First-principles data

r2SCAN+rVV10 gives HfSc2Se4 in Pm a volume of 22 Å³/atom. r²SCAN gives MoCaBa3O7 in P2/m a volume of 16 Å³/atom. r²SCAN predicts that ZnTcMo in P4/mmm (non-spin-polarized) has a volume of 15 Å³/atom. r²SCAN predicts that barium samarium tantalate in R-3 has a volume of 16 Å³/atom. r²SCAN predicts that SrKP in Pnma has a volume of 32 Å³/atom. r²SCAN gives BeAc2O4 in Pnma a volume of 14 Å³/atom. r²SCAN gives RbBa4Zn2Al3Bi in P-6m2 a volume of 33 Å³/atom. r2SCAN+rVV10 predicts that calcium selenite in P21/m has a volume of 14 Å³/atom. r2SCAN+rVV10 gives SnHgSr2 in Cmcm a volume of 31 Å³/atom. r²SCAN predicts that CuTmLi2O4 in C2/m has a volume of 10 Å³/atom. r²SCAN predicts that GaCaSr2 in Cmcm has a volume of 39 Å³/atom. r²SCAN gives AuTaTi2 in P4/mmm a volume of 17 Å³/atom.